DFT results

Compound	Space group	Case	observed	Functional	Remark	Magnetization M [μB per atom]
Ni2K2CsO4	Cmcm, No. 63	-	-	PBE+U	-	0.11
MnSn2	Fddd	-	-	PBE	not the ground state	0.75
B2 AuMn	Pm-3m, No. 221	-3% biaxial strain in the (111) plane	-	PBEsol	-	0.00
LiNiI3O9	P-1	-	-	PBE+U	-	0.00
Bi2MnCa	P4/nmm, No. 129	-3% biaxial strain in the (110) plane	-	r2SCAN	-	0.00
Pd9FeMn2	P4/mmm, No. 123	on the lattice of Mn2FeNi9	-	PBE	-	0.99
PdFe2	C2/m	-	-	PBE	not the ground state	0.00
Ni5CoFe2	Pmmm, No. 47	-0.8% biaxial strain in the (100) plane	-	PBEsol	-	1.29
CoIr2Ru3	P-3m1, No. 164	-	-	PBE	-	0.21
Pb4Fe3Gd3	I-43d, No. 220	-	-	PBE+U	-	1.51
cubic Heusler GaMn3	-	+4.5% uniaxial strain along [110]	GaMn3 (cubic D0_3, Fm-3m): saturation moment per atom 0.133 μB (film, 300 K, on V-buffered MgO, possible atomic disorder)	PBE	-	0.01
LaNdBi2	R-3m	-	-	PBE	-	0.80